Relaxed structures from a DFT study of interstitial Fe in In3AlAs4 (P-43m)

They can include metastable forms and reference structures, such as a clean host or a free molecule. Learned potentials proposed many of the starting structures, and made any amorphous part.

A periodic cell (Al6As24FeIn18, atomic moments summing to 2.1 μB), relaxed in r2SCAN+rVV10 with forces of up to 0.21 eV/Å left:
49
Lattice="-5.9727 -5.9727 5.9727 -5.9727 5.9727 5.9727 -5.9727 0 -11.9455" pbc="T T T"
As -7.412 1.423 -7.443
In -8.947 -2.986 -5.999
Al -5.99 0.007 -6.006
In -8.939 2.974 -5.977
Al -11.94 5.97 -5.959
As -10.508 -4.528 -4.567
As -7.409 -1.414 -4.581
As -10.489 1.407 -4.553
As -13.362 -1.408 -4.541
As -4.561 1.399 -4.55
As -13.348 4.544 -4.528
In -11.937 -2.984 -3.002
In -8.961 -0.034 -2.975
In -3.011 -0.032 -2.981
In -11.923 2.961 -3.006
In -14.915 -0.044 -2.915
As -7.383 1.434 -1.486
As -10.494 -1.474 -1.413
As -4.569 -1.495 -1.412
As -13.345 1.429 -1.43
As -10.519 4.52 -1.42
In -8.946 -3.046 0.035
Al -11.919 -0.013 -0.015
Al -5.957 0.045 -0.039
In -8.915 2.97 -0.027
Fe -6.279 -3.38 0.44
As -13.378 -1.408 1.415
As -7.365 -1.354 1.404
As -10.457 1.401 1.388
As -4.512 1.436 1.398
As -7.41 4.537 1.429
In -11.94 -2.969 2.947
In -11.913 2.983 2.863
In -5.957 2.97 2.941
In -6.005 -3.083 3.031
In -14.981 -0.021 2.977
In -8.989 -0.043 3.017
In -3.011 -0.025 2.969
As -13.321 1.43 4.433
As -4.562 -1.467 4.516
As -7.363 1.403 4.489
As -7.442 -4.589 4.585
As -10.56 -1.435 4.563
As -4.568 4.512 4.556
In -8.859 2.98 5.942
In -8.948 -2.95 5.974
Al -11.987 0.03 5.995
Al -5.955 -0.007 5.956
As -10.382 1.379 7.345

A periodic cell (Al6As24FeIn18, charge +1, atomic moments summing to 2.9 μB), relaxed in r2SCAN+rVV10:
49
Lattice="-5.9727 -5.9727 5.9727 -5.9727 5.9727 5.9727 -5.9727 0 -11.9455" pbc="T T T"
As -7.463 1.429 -7.428
In -9.015 -2.995 -6
Al -6.075 -0.025 -6.004
Fe -3.123 -0.012 -6.002
In -9.018 2.982 -6.006
As -10.563 -4.546 -4.558
As -7.477 -1.438 -4.551
As -10.552 1.406 -4.589
As -4.568 1.416 -4.571
In -5.999 -2.979 -3.051
In -12.021 2.933 -3.074
In -12.006 -3.002 -3.015
In -9.032 -0.012 -3.004
In -6.05 2.993 -2.983
In -3.022 -0.033 -2.919
As -10.593 -1.434 -1.461
As -7.451 1.399 -1.461
As -4.616 -1.46 -1.427
As -13.419 1.433 -1.446
As -10.611 4.508 -1.442
In -8.99 -2.904 -0.031
Al -12.005 -0.007 -0.022
Al -6.025 -0.005 -0.006
Al -0.048 -0.006 -0.01
In -9.005 2.912 -0.008
As -13.427 -1.448 1.403
As -7.435 -1.424 1.438
As -1.488 -1.424 1.412
As -10.565 1.388 1.425
As -4.581 1.416 1.405
As -7.45 4.526 1.426
In -14.977 -0.006 2.94
In -6.013 -3.007 2.968
In -9.004 -0.017 2.991
In -3.046 -0.017 2.98
In -5.974 2.944 2.999
As -7.443 -4.536 4.541
As -10.566 -1.446 4.531
As -4.603 -1.446 4.524
As -13.403 1.439 4.535
As -7.459 1.428 4.531
As -4.591 4.555 4.526
Al -6.028 -0.017 5.946
In -9.006 -2.989 5.963
Al -11.976 -0.004 5.963
In -9.009 2.972 5.969
As -7.452 -1.436 7.385
As -10.557 1.416 7.396
In -8.994 -0.007 8.942

A periodic cell (Al6As24FeIn18, charge +1, atomic moments summing to 2.8 μB), relaxed in r2SCAN+rVV10:
49
Lattice="-5.9727 -5.9727 5.9727 -5.9727 5.9727 5.9727 -5.9727 0 -11.9455" pbc="T T T"
As -7.387 1.415 -7.432
In -8.966 -2.838 -5.999
Al -5.979 0.035 -5.953
In -8.971 2.92 -5.995
As -10.563 -4.563 -4.563
As -13.349 -1.464 -4.566
As -7.378 -1.403 -4.518
As -10.527 1.417 -4.526
As -4.55 1.459 -4.535
In -8.94 0.027 -2.977
In -3.006 -0.001 -3.001
In -11.898 3.057 -3.012
In -11.924 -2.949 -2.95
As -13.362 1.418 -1.508
As -16.454 -1.414 -1.418
As -10.465 -1.424 -1.422
As -4.542 -1.421 -1.428
As -7.389 1.444 -1.422
As -10.522 4.526 -1.356
In -8.938 -2.978 0.035
Al -11.883 0.001 -0.003
Al -5.966 0.003 0.004
In -8.928 2.968 0.039
Fe -14.394 0.556 0.546
As -13.362 -1.502 1.418
As -7.381 -1.423 1.444
As -4.548 1.445 1.426
As -7.395 4.554 1.445
As -10.505 1.428 1.45
In -2.983 0.013 2.949
In -5.972 -3 2.989
In -8.925 0.01 2.99
In -11.931 2.989 2.994
In -5.958 3.004 2.994
In -11.876 -2.969 3.065
In -14.93 -0.021 3.131
As -7.416 -4.553 4.518
As -4.567 -1.387 4.505
As -7.387 1.449 4.544
As -10.474 -1.388 4.574
As -13.348 1.45 4.575
Al -6.011 5.954 5.941
In -8.95 -3.009 5.965
Al -11.938 0.004 5.995
Al -5.985 0.01 5.975
In -8.971 2.976 5.956
As -10.515 1.437 7.401
As -7.421 4.534 7.384
In -8.958 -0.032 8.888

A periodic cell (Al6As24FeIn18, charge +1, atomic moments summing to 2.9 μB), relaxed in r2SCAN+rVV10 with forces of up to 0.12 eV/Å left:
49
Lattice="-5.9727 -5.9727 5.9727 -5.9727 5.9727 5.9727 -5.9727 0 -11.9455" pbc="T T T"
As -7.367 -1.403 -10.519
In -8.935 0.025 -8.98
As -7.366 1.424 -7.413
Al -11.919 -5.941 -5.976
In -8.938 -2.862 -5.959
Al -11.907 0.032 -5.982
Al -5.937 0.033 -5.953
In -8.93 2.943 -5.981
As -13.321 -1.422 -4.566
As -10.486 -4.494 -4.534
As -7.35 -1.391 -4.516
As -10.486 1.435 -4.526
As -4.516 1.476 -4.538
In -8.915 0.028 -2.97
In -2.967 0.038 -2.979
In -11.895 3.025 -3.008
In -11.938 -2.939 -2.941
As -16.458 -1.418 -1.453
As -10.472 -1.398 -1.424
As -4.516 -1.393 -1.429
As -13.373 1.453 -1.414
As -7.381 1.452 -1.406
As -10.5 4.557 -1.404
In -8.922 -2.952 0.013
Fe -14.908 0.017 0.012
Al -11.877 0.027 0.017
Al -5.939 0.026 0.009
In -8.921 3.017 0.014
As -13.329 -1.407 1.429
As -7.363 -1.402 1.435
As -10.47 1.465 1.442
As -4.503 1.47 1.421
As -7.379 4.599 1.429
In -5.995 2.985 2.944
In -11.896 -2.983 3.04
In -5.944 -2.966 2.982
In -8.912 0.027 2.984
In -11.901 3.008 2.995
In -14.911 0.027 3.056
As -7.364 -4.519 4.536
As -10.476 -1.383 4.544
As -4.526 -1.388 4.518
As -13.339 1.471 4.551
As -7.375 1.46 4.556
In -8.924 -2.962 5.953
Al -11.911 0.035 5.972
In -8.928 3.029 5.96
As -10.483 1.477 7.388
In -8.935 0.007 8.874

A periodic cell (Al12As48FeIn36, charge +2, atomic moments summing to 3.6 μB), relaxed in r2SCAN+rVV10:
97
Lattice="5.9727 11.9455 5.9727 5.9727 5.9727 -11.9455 -5.9727 11.9455 -5.9727" pbc="T T T"
Al -0.004 17.908 -17.902
As 1.421 19.346 -16.492
In -0.006 14.933 -14.928
In 2.959 17.916 -14.93
In 2.983 23.867 -14.926
As 4.547 13.384 -13.351
As 1.416 16.49 -13.372
As 4.521 19.354 -13.384
As 4.519 25.311 -13.366
In 2.986 8.954 -11.919
Al -0.001 11.945 -11.939
In -2.973 14.924 -11.945
In 2.959 14.932 -11.947
Al -0.01 17.914 -11.946
Al 5.878 17.91 -11.947
In 2.963 20.898 -11.944
Al 5.975 23.903 -11.94
As 4.544 10.516 -10.511
As 7.372 13.348 -10.491
As 1.425 13.368 -10.514
As -1.426 16.483 -10.52
As 4.52 16.476 -10.506
As 1.414 19.343 -10.519
As 4.542 22.456 -10.54
As 7.397 25.328 -10.515
In 5.964 8.95 -8.96
In 0.001 8.959 -8.958
In -2.971 11.945 -8.962
In 2.981 11.942 -8.964
In -0.005 14.925 -8.963
In 5.949 14.923 -8.956
In 2.962 17.92 -8.963
In 0.006 20.902 -8.958
In 3.001 23.888 -8.951
In 5.925 20.976 -8.892
In 8.965 17.894 -8.841
As 4.539 7.392 -7.404
As 1.427 10.517 -7.406
As 7.391 10.509 -7.401
As -1.427 13.372 -7.4
As 4.534 13.365 -7.4
As 1.419 16.488 -7.406
As 7.372 16.457 -7.379
As 4.546 19.324 -7.409
As 10.533 19.364 -7.381
As 1.443 22.447 -7.411
As 7.433 22.477 -7.385
As 4.551 25.314 -7.4
In 2.983 8.957 -5.999
Al -0.001 11.938 -5.988
Al 5.969 11.942 -5.983
In -2.991 14.918 -5.976
In 2.982 14.936 -5.995
Al -0.003 17.9 -5.97
Al 5.973 17.918 -5.958
In 3.005 20.908 -5.975
In 8.957 14.925 -5.947
As 1.454 7.388 -4.558
As 4.558 10.493 -4.562
As 1.402 13.398 -4.565
As -1.44 16.484 -4.551
As 1.422 19.355 -4.566
As -1.436 10.538 -4.543
As 7.394 13.35 -4.534
As 4.517 16.497 -4.549
As 10.511 16.487 -4.537
As 7.396 19.34 -4.537
As 4.552 22.459 -4.544
In -0.053 8.895 -3.057
In 2.996 11.969 -3.1
In 0.014 2.98 -2.983
In 2.984 5.945 -2.991
In -2.985 5.999 -2.986
In -0.022 14.931 -2.991
In 6.003 14.975 -3.025
In 2.983 17.945 -2.988
In 8.952 17.913 -2.983
In 0.033 20.865 -2.941
As 1.401 16.509 -1.456
As 1.429 4.537 -1.424
As 4.558 7.377 -1.45
As 1.431 10.515 -1.428
As 4.55 13.353 -1.406
As 7.398 16.482 -1.41
As 4.543 19.353 -1.427
As 1.429 22.478 -1.43
Al -0.004 5.951 -0.002
In 2.993 8.839 0.023
Al 6.042 11.94 0.003
Fe 2.87 11.951 -0.004
In 2.995 15.048 -0.019
Al 5.969 17.925 -0.006
In 2.983 20.904 0
As 4.543 10.531 1.411
As 1.429 13.369 1.426
As 7.415 13.378 1.437
As 4.564 16.507 1.453

A periodic cell (Al12As48FeIn36, atomic moments summing to 2.1 μB), relaxed in r2SCAN+rVV10:
97
Lattice="5.9727 11.9455 5.9727 5.9727 5.9727 -11.9455 -5.9727 11.9455 -5.9727" pbc="T T T"
As 1.343 19.321 -16.524
In 0.008 14.948 -14.942
In 3.041 17.965 -14.87
As 4.541 13.361 -13.361
As 1.444 16.506 -13.387
As 4.551 25.33 -13.363
As 4.58 19.38 -13.321
Al 0.005 11.954 -11.952
Al 0.004 17.928 -11.961
In 2.991 8.955 -11.946
In 2.981 14.933 -11.949
Al 5.986 17.924 -11.921
In 2.987 20.916 -11.918
Al 5.968 23.881 -11.946
As 4.545 10.516 -10.518
As 1.422 13.382 -10.513
As -1.436 16.51 -10.536
As 4.546 16.485 -10.523
As 1.424 19.345 -10.517
As 4.547 22.471 -10.502
As 7.386 25.3 -10.511
In 2.988 5.981 -8.967
In 2.974 11.938 -8.959
In 5.97 14.932 -8.96
In 0.025 14.994 -8.976
In 2.993 17.918 -8.969
In 5.981 20.911 -8.955
In 2.988 23.904 -8.954
In 0.008 8.975 -8.948
In 5.979 8.982 -8.942
In 8.963 11.976 -8.949
As -1.411 13.338 -7.5
As 4.542 7.41 -7.406
As 1.41 10.544 -7.381
As 7.419 10.525 -7.395
As 4.547 13.365 -7.412
As 1.445 16.503 -7.384
As 7.399 16.49 -7.406
As 4.552 19.343 -7.414
As 1.431 22.466 -7.405
As 7.41 22.469 -7.397
As 4.555 25.333 -7.407
Al 0.003 5.971 -5.972
In 2.971 8.968 -5.983
Al 5.97 11.943 -5.974
In 3.012 14.93 -5.974
In 8.941 14.922 -5.973
Al 5.98 17.924 -5.977
Al 11.9 17.891 -6.001
Al 0.019 17.952 -5.977
In 2.996 20.902 -5.992
Al -0.009 11.992 -5.934
In -2.925 15.006 -5.931
Fe -2.535 12.424 -5.51
As -1.419 10.429 -4.589
As 4.543 10.513 -4.554
As 4.56 16.493 -4.552
As 10.495 16.475 -4.551
As 4.56 22.448 -4.573
As 1.419 7.41 -4.543
As 1.452 13.394 -4.537
As 7.39 13.368 -4.541
As -1.386 16.556 -4.517
As 1.445 19.362 -4.548
As 7.398 19.356 -4.543
In 2.971 23.869 -3.056
In 0.012 2.981 -2.974
In -2.979 5.969 -2.991
In 2.983 5.98 -2.99
In 5.973 8.967 -2.992
In 3.003 11.957 -2.995
In 0.002 14.931 -2.994
In 5.978 14.939 -2.985
In 2.987 17.906 -3
In -0.001 20.904 -2.994
In 0.022 8.95 -2.937
As 4.555 19.323 -1.454
As 1.448 4.537 -1.418
As 4.547 7.409 -1.437
As 1.438 10.543 -1.424
As 4.547 13.382 -1.431
As 1.431 16.492 -1.428
As 7.41 16.499 -1.429
As 1.438 22.463 -1.436
Al 0.008 5.963 0.005
In 2.988 8.961 -0.006
Al 5.965 11.944 -0.013
In 2.993 14.941 0
In 8.962 14.932 -0.007
In 2.965 20.839 -0.03
As 1.427 7.407 1.425
As 4.545 10.517 1.42
As 1.437 13.385 1.433
As 7.384 13.38 1.405
As 4.558 16.487 1.434
In 2.981 11.942 2.975
As 4.529 13.369 4.526

A periodic cell (Al12As48FeIn36, charge +1, atomic moments summing to 2.8 μB), relaxed in r2SCAN+rVV10:
97
Lattice="5.9727 11.9455 5.9727 5.9727 5.9727 -11.9455 -5.9727 11.9455 -5.9727" pbc="T T T"
As 1.355 19.335 -16.505
In 2.981 17.9 -14.8
As 4.53 13.367 -13.374
As 1.392 16.45 -13.356
As 4.565 19.363 -13.344
Al 5.967 11.951 -11.941
In 2.985 14.919 -11.932
Al -0.007 17.925 -11.946
Al 5.978 17.915 -11.924
In 2.987 20.908 -11.92
As 4.548 10.507 -10.529
As 1.417 13.367 -10.506
As -1.446 16.498 -10.529
As 4.542 16.483 -10.519
As 1.422 19.341 -10.518
As 4.547 22.463 -10.509
As 7.383 25.289 -10.519
In 2.992 11.94 -8.966
In 5.971 14.93 -8.96
In 0.055 15.013 -8.982
In 2.997 17.927 -8.967
In 8.945 17.913 -8.97
In 5.978 20.908 -8.955
In 2.981 23.891 -8.963
In 5.955 26.863 -8.986
In 5.976 9.016 -8.913
As -1.413 13.357 -7.493
As 4.55 7.397 -7.419
As 1.436 10.493 -7.428
As 7.434 10.543 -7.383
As 4.547 13.364 -7.41
As 1.452 16.514 -7.376
As 7.398 16.485 -7.408
As 4.551 19.344 -7.409
As 10.499 19.34 -7.417
As 1.426 22.461 -7.409
As 7.407 22.467 -7.399
As 4.543 25.316 -7.409
In 2.994 8.955 -5.984
Al 0.046 11.924 -5.998
Al 5.97 11.947 -5.967
In 3 14.918 -5.977
In 8.941 14.92 -5.98
In -2.992 15.065 -6.002
Al 0.007 17.945 -5.973
Al 5.972 17.91 -5.982
Al 11.897 17.896 -5.995
In 2.984 20.895 -5.996
In 8.953 20.896 -5.979
Al 5.971 23.891 -5.983
Fe -2.526 12.448 -5.471
As 1.417 7.415 -4.559
As -1.42 10.433 -4.563
As 4.544 10.511 -4.554
As 1.424 13.367 -4.557
As 4.549 16.481 -4.555
As 10.496 16.476 -4.555
As 7.396 19.34 -4.556
As 4.553 22.442 -4.577
As 7.394 13.371 -4.542
As -1.407 16.519 -4.533
As 1.435 19.359 -4.541
In 2.974 23.878 -3.073
In 2.985 5.996 -3.002
In 5.973 8.962 -2.991
In 2.997 11.951 -3.002
In 0.003 14.923 -2.996
In 5.975 14.936 -2.988
In 2.981 17.898 -3.008
In 8.954 17.92 -3
In 0.016 20.92 -2.979
In 5.965 20.892 -3.003
In 0.059 8.942 -2.914
As 1.392 4.568 -1.472
As 4.55 19.316 -1.457
As 4.543 7.406 -1.435
As 1.456 10.543 -1.407
As 4.542 13.377 -1.44
As 1.424 16.482 -1.439
As 7.405 16.496 -1.433
As -1.414 19.362 -1.424
As 1.47 22.489 -1.408
In 3.002 8.959 0.013
Al 5.962 11.938 -0.021
In 2.982 14.926 -0.012
In 8.958 14.929 -0.02
Al -0.01 17.898 -0.01
Al 5.971 17.908 -0.005
In 2.974 20.823 -0.022
As 1.426 7.404 1.423
As 4.555 10.524 1.435
As 1.427 13.38 1.429
As 7.381 13.38 1.394
As 4.541 16.484 1.415
In 2.997 6.005 2.987
In 5.953 14.911 2.967
In 2.987 17.905 2.976

A periodic cell (Al12As48FeIn36, charge +3, atomic moments summing to 4.3 μB), relaxed in r2SCAN+rVV10:
97
Lattice="5.9727 11.9455 5.9727 5.9727 5.9727 -11.9455 -5.9727 11.9455 -5.9727" pbc="T T T"
In 2.984 17.912 -14.765
As 4.502 13.358 -13.362
As 1.389 16.446 -13.344
As 4.575 19.37 -13.34
As 4.556 25.335 -13.344
Al 5.974 11.961 -11.936
In 2.983 14.926 -11.907
Al -0.001 17.919 -11.926
Al 5.975 17.902 -11.92
In 2.987 20.9 -11.909
As 4.548 10.501 -10.544
As 1.421 13.338 -10.499
As 7.4 13.383 -10.515
As -1.469 16.498 -10.523
As 4.541 16.482 -10.505
As 1.424 19.335 -10.508
As 7.4 19.342 -10.516
As 4.549 22.458 -10.508
As 7.368 25.281 -10.487
In 5.973 14.932 -8.952
In 0.047 14.998 -9.016
In 2.979 17.908 -8.958
In 8.932 17.911 -8.954
In 0.009 20.903 -8.958
In 5.964 20.886 -8.961
In 2.983 23.883 -8.967
In 8.956 23.85 -8.958
In 5.948 26.863 -8.961
In 5.934 9.028 -8.892
In 3.015 11.94 -8.948
As 4.55 7.373 -7.416
As 1.446 10.494 -7.417
As 7.444 10.526 -7.389
As -1.469 13.341 -7.37
As 4.561 13.364 -7.401
As 1.426 16.476 -7.372
As 7.392 16.488 -7.397
As 4.539 19.329 -7.406
As 10.5 19.351 -7.413
As 7.393 22.446 -7.404
As 1.432 22.46 -7.408
As 4.538 25.305 -7.405
In 3.019 8.964 -5.975
Fe -2.986 11.941 -5.97
Al 0.102 11.936 -5.971
Al 5.98 11.942 -5.968
In 3.012 14.918 -5.976
In 8.931 14.931 -5.974
In -2.986 15.095 -5.97
Al 0.001 17.933 -5.977
Al 5.963 17.908 -5.975
Al 11.846 17.909 -5.974
In 2.984 20.895 -6.009
In 8.937 20.892 -5.974
Al 5.976 23.885 -5.993
As 1.423 7.412 -4.576
As -1.469 10.536 -4.57
As -4.506 13.341 -4.572
As 1.462 19.337 -4.553
As 7.393 19.335 -4.551
As 4.574 22.424 -4.575
As 4.562 10.511 -4.546
As 1.445 13.379 -4.535
As 7.404 13.364 -4.543
As -1.393 16.517 -4.508
As 4.551 16.477 -4.548
As 10.498 16.472 -4.535
In 2.987 23.889 -3.152
In -0.052 20.84 -3.058
In 2.984 6.009 -2.982
In 3.011 11.938 -2.995
In 0.02 14.925 -2.979
In 5.971 14.917 -2.994
In 2.985 17.879 -2.997
In 8.938 17.915 -2.994
In 5.986 20.892 -2.993
In 0.05 8.893 -2.914
As 1.392 4.57 -1.462
As 4.574 19.306 -1.461
As 4.548 7.411 -1.426
As 1.433 10.536 -1.432
As 4.546 13.368 -1.432
As 1.435 16.478 -1.424
As 7.396 16.48 -1.439
As 1.471 22.485 -1.403
In 2.988 8.954 0.003
Al 5.97 11.931 -0.026
In 2.984 14.91 -0.005
In 8.959 14.929 -0.033
Al -0.004 17.886 -0.006
Al 5.977 17.886 0.003
In 2.986 20.733 -0.002
As 4.541 10.541 1.433
As 7.368 13.4 1.395
As 4.537 16.475 1.418
In 2.992 6.009 2.991
In 5.95 14.925 2.979

A periodic cell (Al12As48FeIn36, charge +1, atomic moments summing to 2.8 μB), relaxed in r2SCAN+rVV10:
97
Lattice="5.9727 11.9455 5.9727 5.9727 5.9727 -11.9455 -5.9727 11.9455 -5.9727" pbc="T T T"
Al 0.007 17.903 -17.902
As 1.426 19.344 -16.49
In 2.885 11.989 -14.875
In 0.008 14.94 -14.933
In 2.986 17.921 -14.93
As 1.438 16.487 -13.375
As 4.546 19.339 -13.366
In 2.998 8.941 -11.92
Al 0.007 11.928 -11.923
Al 5.973 11.93 -11.932
In -2.885 14.924 -11.938
In 2.994 14.924 -11.946
Al 0.018 17.91 -11.939
Al 5.957 17.9 -11.943
In 2.99 20.902 -11.946
Al 5.959 23.885 -11.939
As 4.544 10.511 -10.504
As 1.431 13.374 -10.52
As 7.395 13.375 -10.521
As -1.402 16.506 -10.489
As 4.537 16.483 -10.508
As 7.378 19.327 -10.504
As 1.428 19.355 -10.52
As 4.542 22.46 -10.512
In 5.971 8.943 -8.952
In 0.001 8.968 -8.955
In 8.948 11.947 -8.954
In 2.989 11.951 -8.957
In 5.975 14.927 -8.956
In 2.985 17.923 -8.961
In 0.002 20.897 -8.951
In 2.994 23.89 -8.954
In 2.986 5.98 -8.948
In -2.986 11.95 -8.949
In 0.019 14.924 -8.946
In 5.954 20.897 -8.948
As 4.549 7.388 -7.383
As 1.436 10.521 -7.405
As 7.399 10.509 -7.401
As -1.427 13.378 -7.401
As 4.556 13.367 -7.396
As 1.439 16.493 -7.401
As 7.413 16.487 -7.409
As 4.556 19.324 -7.394
As 10.52 19.329 -7.382
As 1.464 22.437 -7.404
As 7.386 22.427 -7.373
As 4.583 25.294 -7.411
In -2.971 8.968 -5.982
In 3.008 8.976 -5.976
Al -0.008 11.93 -5.984
Al 5.977 11.935 -5.972
In -2.972 14.922 -5.952
In 2.998 14.928 -5.985
In 8.976 14.93 -5.987
Al 0.011 17.901 -5.961
Al 5.987 17.901 -5.974
In 3.004 20.877 -5.968
Al 0.028 6.02 -5.95
As 1.395 13.402 -4.578
As 7.43 13.361 -4.57
As 1.462 7.429 -4.54
As -1.43 10.521 -4.54
As 4.548 10.531 -4.525
As -1.434 16.497 -4.533
As 4.538 16.498 -4.547
As 10.504 16.49 -4.533
As 1.434 19.34 -4.542
As 7.39 19.337 -4.535
As 4.528 22.464 -4.537
In 5.989 14.919 -3.059
In 3 5.986 -2.978
In -0.015 8.944 -2.989
In 2.876 11.902 -3.046
In -0.021 14.926 -2.982
In 3.001 17.928 -2.977
In 0.005 20.89 -2.985
In 0.014 2.996 -2.899
As 4.58 13.267 -1.506
As 1.464 4.559 -1.404
As -1.426 7.379 -1.427
As 4.564 7.394 -1.413
As 1.411 10.493 -1.415
As 7.393 16.442 -1.383
As 1.411 16.51 -1.446
As -1.423 19.339 -1.431
As 4.562 19.349 -1.422
As 1.425 22.463 -1.435
In 2.996 8.943 0.004
Al 5.996 11.878 -0.006
In 2.876 14.936 0.006
Fe 5.514 14.901 -0.002
As 4.545 10.509 1.436
As 7.382 13.418 1.392
As 1.415 19.365 1.401
As 4.575 16.584 1.507
In 2.997 11.946 2.987

A periodic cell (Al12As48FeIn36, charge +1, atomic moments summing to 2.9 μB), relaxed in r2SCAN+rVV10:
97
Lattice="5.9727 11.9455 5.9727 5.9727 5.9727 -11.9455 -5.9727 11.9455 -5.9727" pbc="T T T"
Al 0.006 17.903 -17.897
As 1.428 19.347 -16.487
In 2.982 11.965 -14.924
In -0.002 14.929 -14.925
In 2.982 17.928 -14.916
In 2.984 23.887 -14.921
As 4.551 13.374 -13.354
As 1.426 16.492 -13.374
As 4.546 25.315 -13.368
In 2.985 8.958 -11.931
Al 0.006 11.938 -11.938
Al 5.972 11.923 -11.941
In 2.986 14.941 -11.942
Al -0.004 17.906 -11.94
In 2.981 20.894 -11.948
Al 5.977 23.889 -11.938
As 4.537 10.518 -10.507
As 1.431 13.378 -10.524
As 7.379 13.359 -10.503
As -1.434 16.483 -10.515
As 4.545 16.495 -10.507
As 1.421 19.345 -10.522
As 7.407 19.367 -10.498
As 4.527 22.47 -10.526
In 2.984 5.98 -8.952
In -0.001 8.956 -8.956
In 5.968 8.951 -8.957
In -2.975 11.953 -8.957
In 2.983 11.953 -8.957
In -0.002 14.922 -8.962
In 5.959 14.925 -8.953
In 2.98 17.922 -8.96
In 0.009 20.901 -8.956
In 8.955 17.935 -8.857
In 5.921 20.946 -8.923
In 2.987 23.899 -8.945
As 4.549 7.397 -7.393
As 1.43 10.518 -7.406
As 7.397 10.512 -7.402
As -1.42 13.372 -7.393
As 4.545 13.369 -7.391
As 1.425 16.488 -7.412
As 7.387 16.469 -7.384
As 4.548 19.334 -7.396
As 10.545 19.361 -7.37
As 1.432 22.458 -7.401
As 7.414 22.464 -7.401
As 4.555 25.313 -7.393
In 2.99 8.961 -5.982
Al 0.003 11.934 -5.976
Al 5.97 11.933 -5.973
In -2.984 14.924 -5.97
In 2.982 14.931 -5.983
In 8.967 14.925 -5.96
Al 0 17.895 -5.968
Al 5.976 17.914 -5.962
In 2.999 20.909 -5.973
In 2.992 26.865 -5.972
As 1.442 7.384 -4.571
As 1.414 13.386 -4.554
As 4.522 16.501 -4.551
As 1.427 19.346 -4.567
As -1.443 10.533 -4.544
As 4.546 10.51 -4.538
As 7.398 13.361 -4.55
As -1.438 16.49 -4.536
As 10.509 16.49 -4.532
As 7.396 19.346 -4.543
As 4.546 22.464 -4.54
In -0.049 8.895 -3.056
In 0.011 2.982 -2.981
In 2.987 5.966 -2.987
In 2.981 11.956 -3.031
In -0.01 14.926 -2.983
In 6 14.963 -3.035
In 2.987 17.939 -2.985
In 0.038 20.873 -2.962
As 1.393 10.48 -1.459
As 1.434 4.544 -1.428
As 4.561 7.387 -1.435
As -1.415 13.371 -1.414
As 4.577 13.382 -1.412
As 1.417 16.505 -1.448
As 7.402 16.477 -1.429
As 4.547 19.349 -1.421
As 1.431 22.476 -1.434
In 2.976 8.88 -0.003
Al -0.005 11.922 -0.005
Al 5.995 11.936 0.012
Fe 2.894 11.957 -0.02
In 2.998 15.016 0
Al 5.974 17.907 -0.01
In 2.983 20.904 -0.002
As 4.515 10.52 1.442
As 7.401 13.373 1.433
As 1.424 19.353 1.426
As 4.559 16.511 1.455

A periodic cell (Al12As48FeIn36, charge +1, atomic moments summing to 2.8 μB), relaxed in r2SCAN+rVV10 with forces of up to 0.14 eV/Å left:
97
Lattice="5.9727 11.9455 5.9727 5.9727 5.9727 -11.9455 -5.9727 11.9455 -5.9727" pbc="T T T"
In 2.973 17.925 -14.925
As 1.426 16.475 -13.383
In 3.095 20.901 -11.955
In 2.979 14.913 -11.948
Al -0.013 17.837 -11.928
As 4.507 10.535 -10.533
As 7.406 13.346 -10.5
As 1.411 13.373 -10.528
As -1.473 16.463 -10.515
As 4.579 16.453 -10.539
As 4.562 22.478 -10.506
As 1.395 19.237 -10.441
In 2.998 5.976 -8.974
In 5.979 8.983 -9.04
In -2.976 11.96 -8.962
In 2.977 11.967 -8.957
In -0.002 14.932 -8.966
In 6.001 20.904 -8.963
In 2.976 23.899 -8.969
In 5.971 26.853 -8.96
In 5.995 14.91 -8.942
In 3.118 17.879 -8.917
In -0.021 20.882 -8.888
As 7.399 10.617 -7.486
As 4.575 7.451 -7.355
As 1.406 10.54 -7.42
As -1.419 13.38 -7.399
As 4.522 13.395 -7.397
As 1.445 16.506 -7.436
As 7.413 16.495 -7.408
As 4.592 19.369 -7.371
As 1.438 22.461 -7.406
As 7.415 22.473 -7.415
As 4.543 25.303 -7.403
Fe 6.424 8.866 -6.043
In -2.98 8.96 -5.973
In 2.909 8.96 -5.98
Al -0.013 11.941 -5.967
Al 5.968 11.989 -5.994
In -2.993 14.931 -5.994
In 8.962 14.938 -5.975
In 2.974 14.95 -5.968
Al 0.029 17.91 -5.985
Al 5.996 17.902 -5.955
In 2.988 20.901 -5.966
In 8.953 20.898 -5.99
Al 5.972 23.87 -5.977
As 4.575 10.475 -4.588
As -4.54 13.369 -4.563
As 1.44 13.36 -4.558
As 7.398 13.386 -4.555
As -1.384 16.45 -4.577
As 1.399 7.398 -4.533
As -1.441 10.527 -4.534
As 4.541 16.497 -4.542
As 10.529 16.489 -4.54
As 1.428 19.346 -4.549
As 7.409 19.356 -4.541
As 4.541 22.461 -4.543
In -2.964 5.981 -2.991
In 2.976 5.981 -2.989
In -0.014 8.966 -2.979
In 3.003 11.947 -2.997
In 0.033 14.913 -2.984
In 5.976 14.943 -2.988
In 2.997 17.933 -2.985
In -2.843 17.964 -3.048
In 0.019 20.917 -2.987
In 5.965 20.9 -2.987
As 1.424 4.546 -1.439
As -1.415 7.401 -1.417
As 4.519 7.38 -1.396
As 1.45 10.511 -1.448
As -1.395 13.344 -1.438
As 4.567 13.359 -1.44
As 1.448 16.484 -1.439
As 7.42 16.502 -1.435
As 4.553 19.347 -1.42
As -1.386 19.363 -1.404
As 1.447 22.472 -1.434
Al 0.006 5.958 0.003
In 2.967 8.951 0.018
Al 0.035 11.923 0
Al 5.969 11.92 0.003
In 3.003 14.914 -0.012
In 8.94 14.898 -0.01
Al 0.034 17.903 -0.002
Al 5.974 17.905 -0.002
Al 0.005 23.878 -0.009
As 4.536 10.507 1.429
As 1.437 13.37 1.418
As 7.384 13.358 1.423
As 4.546 16.482 1.42
As 1.44 19.345 1.424
In 2.998 11.953 2.986
In 5.971 14.925 2.981
As 4.553 13.372 4.548
